Si (Fd-3m), ordered alloy with Bi on 1 of 16 Si sites, neutral Si15Bi cell of symmetry F-43m, in shear on (111) along [11-2], other stresses relaxed
functional: r2SCAN
length of the most stretched Si–Bi bond at 38.5% shear strain: 2.731 Å
length of the most stretched Si–Bi bond at 42% shear strain: 2.750 Å
length of the most stretched Si–Bi bond at 44% shear strain: 2.767 Å
length of the most stretched Si–Bi bond at 45.5% shear strain: 2.778 Å
length of the most stretched Si–Bi bond at 46.4% shear strain: 2.788 Å
length of the most stretched Si–Bi bond at 47.2% shear strain: 2.795 Å